Simulation summary

tetragonal Ca4Sb2O(001)/cubic AlAs(110) | r²SCAN+rVV10 with HSE06 band edges | VBO (Ca4Sb2O relative to AlAs): 0.779 eV | CBO (Ca4Sb2O relative to AlAs): 0.163 eV
cubic RbI(100)/hexagonal WSe2(0001) | r²SCAN+rVV10 with HSE06 band edges | VBO (RbI relative to WSe2): -0.945 eV | CBO (RbI relative to WSe2): 2.25 eV
TiO2(101) (I4_1/amd)/orthorhombic OsP2(010), lattice match 2 | r²SCAN+rVV10 with HSE06 band edges | VBO (TiO2 relative to OsP2): -2.01 eV | CBO (TiO2 relative to OsP2): 0.208 eV
orthorhombic Y3TaO7(100)/cubic InP(110) | r²SCAN+rVV10 with HSE06 band edges | VBO (Y3TaO7 relative to InP): -2.00 eV | CBO (Y3TaO7 relative to InP): 1.69 eV
SiO2(100) (P4_12_12)/tetragonal BaTiO3(110) | r²SCAN+rVV10 with HSE06 band edges | VBO (SiO2 relative to BaTiO3): -1.44 eV | CBO (SiO2 relative to BaTiO3): 2.83 eV
orthorhombic Bi2SiO5(110)/rhombohedral RbTmO2(10-11) | r²SCAN+rVV10 with HSE06 band edges (remark: 4f levels left out) | VBO (Bi2SiO5 relative to RbTmO2): -0.343 eV | CBO (Bi2SiO5 relative to RbTmO2): -1.72 eV
F-43m ZnS(100) on I41/a SrMoO4(001) | r²SCAN+rVV10 with HSE06 band edges | VBO (ZnS relative to SrMoO4): 2.89 eV | CBO (ZnS relative to SrMoO4): 1.12 eV
trigonal La2O2S(0001)/high-temperature hexagonal BaAl2O4(0001) | r²SCAN+rVV10 with HSE06 band edges | VBO (La2O2S relative to BaAl2O4): 1.35 eV | CBO (La2O2S relative to BaAl2O4): -0.206 eV